* monoclinic Ra2LaBiO6 (C2/m, No. 12): HSE06 with spin-orbit coupling difference between the minimum direct gap and the fundamental gap (HSE06+SOC) 0.30 eV
* SrLu2O4 (Cmcm): HSE06 with spin-orbit coupling difference between the minimum direct gap and the fundamental gap (HSE06+SOC) 0.12 eV
* monoclinic OsSbAs (P21/c, No. 14): HSE06 with spin-orbit coupling difference between the minimum direct gap and the fundamental gap (HSE06+SOC) 0.41 eV
* tetragonal TlAuS2 (P4/mbm, No. 127): HSE06 with spin-orbit coupling difference between the minimum direct gap and the fundamental gap (HSE06+SOC) 0.76 eV